Computed values

Within r2SCAN, Mo2RuAl4B2 in Pmmn (spin-orbit: if heavy) is found to have a r2SCAN square-wire resistivity ρ (w = 8 nm, T = 300 K, any SOC correction included) of 34.7 μΩ-cm.
NaGaSnO4 in Pnma was studied in HSE06, where its computed smallest valence-to-conduction band separation at the same k-point equals 3.48 eV and its computed band-gap energy (incl. SOC) equals 3.43 eV.
Within r2SCAN, orthorhombic Tm₂HfN₃ in Immm, No. 71 is found to have a minimum plasma energy over polarizations of 5.42 eV, a middle principal plasma frequency normalised by the highest of 0.97, a solar absorptance of a flat surface of 37 %, a visible light transmittance of a film 200 nm thick of 23 %, a −ε_1/ε_2 at 555 nm of 0.00 and a reflectance R at λ = 555 nm of 8 %.
Within AMSET without the carriers' screening of phonons (r2SCAN's bands fitted to HSE06's, with spin-orbit coupling), chalcopyrite InGaP₂ (temperature: 300, bands: hse06, carriers: holes, doping: 19) is found to have an intrinsic hole–polar-phonon scattering rate at 300 K of 17.7 per ps and a thermoelectric power from AMSET for 10¹⁹ holes/cm³ at 300 K of 287 μV K⁻¹.
triclinic Rb₄Re₂O₉ in P1, No. 1 was studied in r2SCAN, where its high-frequency dielectric constant ε_∞ equals 2.59, its min. optical phonon freq. (Γ point) equals 40 1/cm and its maximum zone-center phonon frequency with LO-TO splitting equals 926 1/cm.
Within r2SCAN+rVV10, NbNOF6 in P42cm is found to have a magnetic moment per atom of 0.0 μB per atom.
tetragonal AcVO₃ in I4/mcm, No. 140 was studied in r2SCAN, where its largest atom-resolved magnetic moment equals 1.43 Bohr magnetons, its saturation magnetization equals 0.00 T and its ferromagnetic stabilization energy relative to the lowest competing magnetic order equals -63 meV per magnetic atom.
Within HSE06, monoclinic CaB₆O₄N₄ in C2/c, No. 15 is found to have a ΔE_f of -2.0 eV/atom.